With r2SCAN, we obtain for an In atom (bonded to 6 O; to 5 O without the defect; 2.61 Å from the defect) at interstitial H (charge -1; as a hydroxyl; nearest metals Ga at 2.3 Å, Zn at 2.5 Å, In at 2.6 Å, Ga at 3.1 Å and In at 3.1 Å) in amorphous indium gallium zinc oxide with an atomic ratio of In:Ga:Zn = 2:3:1 (remark: not checked against measurements; a learned potential made the glass; metals trap two of the electrons, and in HSE06 such forms are almost never as stable as charge +1; includes a lasting rearrangement of the glass; without the cell's charged background, about 0.2 eV higher per unit of positive charge; with the core hole its sign may differ) an In 1s BE shift (initial state only) vs. mean In BE of the defect-free film of 0.23 eV and a change in the atom's initial-state In 1s binding energy on introducing the defect of 0.03 eV. With r2SCAN, we obtain for an In atom (bonded to 4 O; to 5 O without the defect; 2.38 Å from the defect) at an O vacancy (charge +2; the missing O was bonded to 3 In and 1 Ga; nearest metals In at 2.4 Å, In at 2.4 Å, Ga at 2.5 Å, In at 2.6 Å and Ga at 3.1 Å) in amorphous In-Ga oxide (In:Ga = 1:1) (remark: not checked against measurements; a learned potential made the glass; includes a lasting rearrangement of the glass; without the cell's charged background, about 0.2 eV higher per unit of positive charge; with the core hole its sign may differ) an In 1s BE shift (initial state only) vs. mean In BE of the defect-free film of -0.27 eV and a change in the atom's initial-state In 1s binding energy on introducing the defect of 0.40 eV. With r2SCAN, we obtain for an In atom (bonded to 6 O; 3.66 Å from the defect) at interstitial H (charge -1; as a hydroxyl; nearest metals Ga at 2.4 Å, In at 2.6 Å, Ga at 2.7 Å, Ga at 2.9 Å and Ga at 2.9 Å) in amorphous oxide of In and Ga in the atomic ratio 1:5 (remark: not checked against measurements; a learned potential made the glass; metals trap two of the electrons, and in HSE06 such forms are almost never as stable as charge +1; without the cell's charged background, about 0.2 eV higher per unit of positive charge; with the core hole its sign may differ) an In 1s BE shift (initial state only) vs. mean In BE of the defect-free film of -0.54 eV and a change in the atom's initial-state In 1s binding energy on introducing the defect of 0.03 eV. With r2SCAN, we obtain for an In atom (with a share of the trapped electrons; neighbours O at 2.14, 2.14 and 2.17 Å; nearest metal Ga at 2.65 Å; 1.52 Å from the defect) at an O vacancy (charge 0; the missing O was bonded to 1 In and 2 Ga; nearest metals In at 1.5 Å, Ga at 1.6 Å, Ga at 2.4 Å, Zn at 2.7 Å and In at 3.4 Å) in amorphous In-Ga-Zn oxide (In:Ga:Zn = 3:1:1) (remark: not checked against measurements; a learned potential made the glass; with the core hole its sign may differ) an In 1s BE shift (initial state only) vs. mean In BE of the defect-free film of 0.48 eV and a change in the atom's initial-state In 1s binding energy on introducing the defect of 0.57 eV. Calculations on an In atom (bonded to 6 O; 2.67 Å from the defect) at two interstitial H from a split H2 (charge 0; as one H on metal and a hydroxyl; the metals nearest to either H are Zn at 1.6 Å, Zn at 1.7 Å, In at 2.6 Å, Zn at 2.6 Å and In at 2.6 Å) in amorphous In-Zn oxide (In:Zn = 2:1) with r2SCAN (remark: not checked against measurements; a learned potential made the glass; with the core hole its sign may differ) yield an In 1s BE shift (initial state only) vs. mean In BE of the defect-free film of 0.10 eV and a change in the atom's initial-state In 1s binding energy on introducing the defect of 0.29 eV. Calculations on an In atom (neighbours O at 2.08, 2.21, 2.24 and 2.27 Å; H at 1.79 Å; nearest metal In at 3.31 Å; 1.79 Å from the defect) at an O vacancy holding one H (charge +1; as H on metal; the missing O was bonded to 3 In and 1 Zn; nearest metals In at 2.0 Å, Zn at 2.3 Å, In at 2.4 Å, In at 2.5 Å and Zn at 2.8 Å) in amorphous indium gallium zinc oxide with an atomic ratio of In:Ga:Zn = 2:1:3 with r2SCAN (remark: not checked against measurements; a learned potential made the glass; without the cell's charged background, about 0.2 eV higher per unit of positive charge; with the core hole its sign may differ) yield an In 1s BE shift (initial state only) vs. mean In BE of the defect-free film of 0.56 eV and a change in the atom's initial-state In 1s binding energy on introducing the defect of 0.32 eV. Calculations on an In atom (bonded to 6 O; 3.02 Å from the defect) at interstitial H (charge +1; as a hydroxyl; nearest metals Ga at 2.6 Å, In at 2.6 Å, In at 2.8 Å, In at 3.0 Å and In at 3.3 Å) in amorphous indium gallium zinc oxide with an atomic ratio of In:Ga:Zn = 4:1:1 with r2SCAN (remark: not checked against measurements; a learned potential made the glass; the structure isn't a minimum in HSE06; includes a lasting rearrangement of the glass; without the cell's charged background, about 0.2 eV higher per unit of positive charge; with the core hole its sign may differ) yield an In 1s BE shift (initial state only) vs. mean In BE of the defect-free film of 0.59 eV and a change in the atom's initial-state In 1s binding energy on introducing the defect of 0.28 eV. With r2SCAN, we obtain for an In atom (bonded to 6 O; 3.26 Å from the defect) at interstitial H (charge -1; as H on metal; nearest metals Zn at 1.7 Å, Zn at 1.7 Å, Ga at 2.6 Å, Ga at 3.1 Å and In at 3.3 Å) in amorphous indium gallium zinc oxide with an atomic ratio of In:Ga:Zn = 1:4:1 (remark: not checked against measurements; a learned potential made the glass; usually not the lowest form at this charge; without the cell's charged background, about 0.2 eV higher per unit of positive charge; with the core hole its sign may differ) an In 1s BE shift (initial state only) vs. mean In BE of the defect-free film of -0.62 eV and a change in the atom's initial-state In 1s binding energy on introducing the defect of -0.07 eV. Calculations on an In atom (neighbours O at 2.09, 2.13, 2.13, 2.16, 2.41 and 2.62 Å; nearest metal In at 3.06 Å; 2.49 Å from the defect) at an O vacancy (charge +2; the missing O was bonded to 4 In; nearest metals In at 2.3 Å, In at 2.5 Å, In at 2.5 Å, In at 2.7 Å and In at 3.7 Å) in am-In2O3 with r2SCAN (remark: not checked against measurements; a learned potential made the glass; without the cell's charged background, about 0.2 eV higher per unit of positive charge; with the core hole its sign may differ) yield an In 1s BE shift (initial state only) vs. mean In BE of the defect-free film of 0.51 eV and a change in the atom's initial-state In 1s binding energy on introducing the defect of 0.54 eV. With r2SCAN, we obtain for an In atom (bonded to 5 O; 3.64 Å from the defect) at an O vacancy (charge +2; the missing O was bonded to 4 In; nearest metals In at 2.4 Å, In at 2.4 Å, In at 2.6 Å, In at 2.7 Å and In at 3.6 Å) in amorphous oxide of In and Zn in the atomic ratio 5:1 (remark: not checked against measurements; a learned potential made the glass; without the cell's charged background, about 0.2 eV higher per unit of positive charge; with the core hole its sign may differ) an In 1s BE shift (initial state only) vs. mean In BE of the defect-free film of 0.48 eV and a change in the atom's initial-state In 1s binding energy on introducing the defect of -0.05 eV. Calculations on an In atom (bonded to 5 O; 2.09 Å from the defect) at an O vacancy (charge +2; the missing O was bonded to 1 In and 2 Zn; nearest metals Zn at 2.0 Å, In at 2.1 Å, Zn at 2.4 Å, Zn at 3.4 Å and Zn at 3.4 Å) in amorphous oxide of In and Zn in the atomic ratio 1:1 with r2SCAN (remark: not checked against measurements; a learned potential made the glass; includes a lasting rearrangement of the glass; without the cell's charged background, about 0.2 eV higher per unit of positive charge; with the core hole its sign may differ) yield an In 1s BE shift (initial state only) vs. mean In BE of the defect-free film of 0.22 eV and a change in the atom's initial-state In 1s binding energy on introducing the defect of 0.24 eV. Calculations on an In atom (bonded to 5 O; to 6 O without the defect; 2.59 Å from the defect) at an O vacancy holding two H (charge +2; as one H on metal and a hydroxyl; the missing O was bonded to 3 In and 1 Zn; nearest metals In at 2.2 Å, In at 2.4 Å, Zn at 2.5 Å, In at 3.1 Å and In at 3.2 Å) in amorphous indium gallium zinc oxide with an atomic ratio of In:Ga:Zn = 1:3:6 with r2SCAN (remark: not checked against measurements; a learned potential made the glass; without the cell's charged background, about 0.2 eV higher per unit of positive charge; with the core hole its sign may differ) yield an In 1s BE shift (initial state only) vs. mean In BE of the defect-free film of 0.66 eV and a change in the atom's initial-state In 1s binding energy on introducing the defect of 0.93 eV.